Computed values

Crystal; System; Functional; Remark; Result
β-Si3N4(0001) with 6.0 NH2 and 6.0 NH per nm²; "band of the symmetric Si-N stretch of NH bonded to two Si (mixed with the rock of CH3 bonded to Si; symmetric Si-C stretch of CH3 bonded to Si; one mode per cell) at the reacting site after the step N-H* + SiMe2(NMe2)2 → N-SiMe2(NMe2)* + HNMe2, 1.5 nm² cell"; r²SCAN+rVV10; "such values missed their lab check in r2SCAN+rVV10; the product may have lower forms; less sure, as it couples to atoms that were held"; wave number (harmonic) 703 cm^-1
the gas-phase reaction HfCpCl3 + SiF(OSiH3)3 → HfCl3F + Si(OSiH3)3(cyclo[CHCHCHCHCH]); "second reactant: a molecular model of a fluoride; surface modeled: silica"; PW6B95-D3(BJ)//ωB97X-D3(BJ); not checked against measurements; activation enthalpy ΔH‡ at 298 K for the singlet pathway from isolated reactants 162.2 kJ/mol